Calculated properties

1. AlVO4 (I41/a): DFT-PBEsol cell volume per atom 9.8 Å^3/atom
2. Cd7Pb (P4/mmm): DFT (r2SCAN) density 8.900 g/cm^3, mean NN distance 3.128 Å, unit-cell parameter a 4.524 Å, lattice parameter c 9.062 Å, average nearest-neighbor distance at the 12-coordinate Pb site 3.267 Å